We ran r2SCAN on La6InGa5 in Immm and found that its states at the Fermi level per eV per atom of its element (La 5d) is 0.52, its states at the Fermi level per eV per atom of its element (La 4f) is 0.062, its states at the Fermi level per eV per atom of its element (In 5s) is 0.034, its states at the Fermi level per eV per atom of its element (In 5p) is 0.20, its states at the Fermi level per eV per atom of its element (Ga 4s) is 0.031 and its states at the Fermi level per eV per atom of its element (Ga 4p) is 0.24.